Task: estimate the r²SCAN result for cubic Mg2CO4 (Fd-3m).
Answer: volume 8 Å³/atom

Task: estimate the r²SCAN result for rhombohedral Ba2Be2HfO6 (R-3m).
Answer: volume 13 Å³/atom